{"compound": "Sr4Sn4O11", "space_group": "Pm", "method": "r²SCAN", "me* [m0]": 0.36}
{"compound": "triclinic FrPt(SO₄)₂", "space_group": "P1̄", "method": "r²SCAN", "me* [m0]": 8.30}